{"compound": "RhFeNi₂O₆", "space_group": "#146", "system": "R3 chemical order, 50% hetero-pairs", "method": "r2SCAN", "density [g/cc]": 6.344, "average distance from each atom to its closest neighbor [Å]": 1.939, "cell parameter a [Å]": 4.983, "length of lattice vector c [Å]": 27.17}
{"compound": "Pd₂CuGe", "space_group": "#59", "method": "r2SCAN", "density [g/cc]": 10.40, "average distance from each atom to its closest neighbor [Å]": 2.634, "cell parameter a [Å]": 4.433, "cell length b [Å]": 5.608, "length of lattice vector c [Å]": 4.482, "mean distance d_avg of the 12 nearest atoms from the Ge site [Å]": 2.722}
{"compound": "Sn₂HgZn₂Se₅", "space_group": "#160", "method": "r2SCAN", "density [g/cc]": 5.452, "average distance from each atom to its closest neighbor [Å]": 2.590, "cell parameter a [Å]": 4.050, "length of lattice vector c [Å]": 62.00, "mean distance d_avg of the 4 nearest atoms from the Sn site [Å]": 2.994}
{"compound": "fluorite-type SiO₂", "method": "r2SCAN+D3(BJ)", "density [g/cc]": 4.323, "average distance from each atom to its closest neighbor [Å]": 1.957, "cell parameter a [Å]": 4.520, "mean distance d_avg of the 8 nearest atoms from the Si site [Å]": 1.957, "observed": "SiO2 (hexagonal): density 2650 kg/m³ (298 K)"}